DFT results

Formula	System	Functional	Remark	Result
layered hexagonal (held flat) AlN with Be on 12.5% of the cation sites and Zr on 12.5% of the cation sites	stress-free, one quasi-random Al36Be6Zr6N48 cell	HSE06 on r2SCAN+rVV10 geometries	this method missed its lab check	calculated band gap (counting any defect levels) 2.21 eV
polar orthorhombic (Pca21) ZrO2 with Ti on 12.5% of the cation sites	clamped to the polar phase's (001) plane at 0% biaxial strain, in its own lowest orientation, one quasi-random Zr28Ti4O64 cell	HSE06 on r2SCAN+rVV10 geometries	not checked against measurements	calculated band gap (counting any defect levels) 4.61 eV
monolayer Ga2SSe2 in the α-In2Se3 structure with atomic sequence S–Ga–Se–Ga–Se from bottom to top	polarization-flipped form with the fourfold metal on top, at the lattice of the polar form with the fourfold metal at the bottom	HSE06 on r2SCAN+rVV10 geometries	not checked against measurements	calculated band gap 2.13 eV
layered hexagonal (held flat) GaN with Be on 16.7% of the cation sites and Ge on 16.7% of the cation sites	stress-free, one quasi-random Ga32Be8Ge8N48 cell	HSE06 on r2SCAN+rVV10 geometries	this method missed its lab check	calculated band gap (counting any defect levels) 2.21 eV
wurtzite ZnO with Se on 4.17% of the anion sites	stress-free, Zn48O46Se2 cell, lowest unconstrained path found for polarization reversal in 48 formula units	HSE06 on r2SCAN+rVV10 geometries	-	calculated band gap (at the transition state) 2.31 eV
Gd-doped monoclinic Hf0.75Zr0.25O2 (P21/c) with Gd on 12.5% of cation sites and charge-compensating vacancies on 3.12% of O sites	zero external stress, random alloy modelled by one Hf21Zr7Gd4O62 SQS	r2SCAN+rVV10	not checked against measurements; 4f levels left out	calculated band gap (counting any defect levels) 4.07 eV
bilayer of α-In2Se3-type Al2Se3 (fourfold side down) in AbBcA CbBaC stacking	anion positions in capital letters, lowest atomic plane first	HSE06 on r2SCAN+rVV10 geometries	not checked against measurements	calculated band gap 0.43 eV
AbC AbC stacking configuration of the parallel CdCl2-on-SnSe2 bilayer	site letters run upward, cations lowercase and anions uppercase, layers constrained to equal in-plane lattice constants	HSE06 on r2SCAN+rVV10 geometries	not checked against measurements	calculated band gap 1.49 eV
tetragonal (P42/nmc) phase of Hf0.75Zr0.25O2 doped with Ga on 12.5% of cation sites, with 3.12% of the O sites vacant for charge compensation	zero external stress, random alloy modelled by one Hf21Zr7Ga4O62 SQS	HSE06 on r2SCAN+rVV10 geometries	not checked against measurements; the tetragonal cell is distorted, and is tetragonal only on average	calculated band gap (counting any defect levels) 5.52 eV
antipolar Pbca phase of ZrO2 with Ga substituted on 12.5% of the cation sites and 3.12% of the O sites vacant for charge compensation	-2% biaxial strain relative to the polar phase's (111) plane, lowest-energy orientation for this phase, one Zr28Ga4O62 SQS cell	r2SCAN+rVV10	not checked against measurements	calculated band gap (counting any defect levels) 4.18 eV
perovskite BaZrO3 with 1 Zn substituting for Zr and 1 O vacancy per 8 formula units	space group Cm, lowest-energy configuration sampled, fully relaxed at zero pressure	HSE06 on r2SCAN+rVV10 geometries	not checked against measurements; its symmetry isn't settled	calculated band gap 3.75 eV
P42/nmc ZrO2 containing 1.56% uncompensated V_O per O site	Zr32O63 supercell in its lowest-energy orientation, clamped to the +2% biaxially strained (001) plane of the polar phase	DFT-LDA	not checked against measurements; the tetragonal cell is distorted, and is tetragonal only on average	calculated band gap (counting any defect levels) 1.40 eV
polar orthorhombic (Pca21) Hf0.5Zr0.5O2 with Ca on 6.25% of the cation sites and compensating vacancies on 3.12% of the O sites	(111)-oriented film at 0% epitaxial strain, biaxial, one Hf15Zr15Ca2O62 special quasirandom structure, uniform switching in which polar layers become spacers and vice versa	HSE06 on r2SCAN+rVV10 geometries	-	calculated band gap (at the transition state) 5.29 eV
antipolar Pbca phase of Hf0.5Zr0.5O2 with Gd substituted on 12.5% of the cation sites and 3.12% of the O sites vacant for charge compensation	+2% biaxial strain relative to the polar phase's (111) plane, lowest-energy orientation for this phase, one Hf14Zr14Gd4O62 SQS cell	HSE06 on r2SCAN+rVV10 geometries	not checked against measurements; 4f levels left out	calculated band gap (counting any defect levels) 5.35 eV
tetragonal (P42/nmc) phase of Hf0.5Zr0.5O2 doped with Eu on 6.25% of cation sites, with 1.56% of the O sites vacant for charge compensation	zero external stress, random alloy modelled by one Hf15Zr15Eu2O63 SQS	HSE06 on r2SCAN+rVV10 geometries	not checked against measurements; 4f levels left out	calculated band gap (counting any defect levels) 5.78 eV
polar orthorhombic (Pca21) ZrO2 with Gd on 12.5% of the cation sites and compensating vacancies on 3.12% of the O sites	(001) layer, +2% biaxial strain, one quasi-random Zr28Gd4O62 structure, lowest polarization-inversion path found with no constraint on the path, 32 formula units	HSE06 on r2SCAN+rVV10 geometries	a more distorted form of the stress-free polar phase is lower; 4f levels left out	calculated band gap (at the transition state) 4.91 eV